Computed values

r2SCAN+rVV10 predicts that F6 H6 Hf1 O2 (C2/c) has a cohesive energy including spin-orbit coupling of 4.39 eV/atom.
HSE06 predicts that Al1 Ga1 S1 Te1 (P3m1) has a calculated band gap of 1.61 eV.